HSE12 run on AgCu2In5 in Cm, under biaxial strain of -1.6% in the (001) plane finished: computed band gap Eg = 0.00 eV
DFT-PBEsol run on Pd2CuSn in Pmmm finished: reflectance (589 nm) = 62.13 %, RI at 589 nm = 2.528, k at 589 nm = 3.776, RI at 193 nm = 1.464, k at 193 nm = 1.848
DFT-r2SCAN run on SrPd2SnP in I4mm, +2.4% (001) biaxial strain, out-of-plane dimension fixed finished: computed band gap Eg = 0.00 eV
DFT-HSE06 run on Sc4Sb2PSe in P4/mmm finished: ΔHf = -1.38 eV/atom